DFT results

At the PBE0 level, the (Mg(Hf)–H(i)) defect complex in ordered Hf0.5Zr0.5O2 (Pc) (ordered alloy phase) (remark: the host may rearrange around Mg_Hf–H_i(+1)) shows a transition level above valence band (+1/-1) of 1.45 eV. According to DD-RSH-CAM, Mo on V's site in Zn4V2O9 (P21) (site 2a at 0.04 0.7 0.56) (remark: further charges may be stable) has a transition level above valence band (+1/0) of 4.05 eV and a transition level below conduction band (+1/0) of 1.60 eV. At the HSE06 hybrid DFT level, interstitial F in CaZnF4 (I41/a) (remark: further charges may be stable) shows a transition level above valence band (+1/0) of 0.43 eV, a transition level below conduction band (+1/0) of 7.33 eV, a transition level above valence band (0/-1) of 1.80 eV and a transition level below conduction band (0/-1) of 5.96 eV. At the DD-RSH-CAM level, a V(O) center in double perovskite barium indium niobate shows a transition level above valence band (+2/+1) of 3.80 eV, a transition level below conduction band (+2/+1) of 2.48 eV, a transition level above valence band (+1/0) of 3.82 eV, a transition level below conduction band (+1/0) of 2.46 eV, a transition level above valence band (0/-1) of 4.92 eV and a transition level below conduction band (0/-1) of 1.36 eV.